DFT results

## SiC₃ (space group C2)
GFN1-xTB (tight binding) results
mixing energy relative to Si and C in the P43212 structure: 379.1 meV atom⁻¹